NaTi2Nb2N5 (C2/m, No. 12) / r²SCAN / formation energy: -1.38 eV/atom
OsIr2 (100) (Cmcm, No. 63) / r2SCAN+rVV10 / work function: 5.09 eV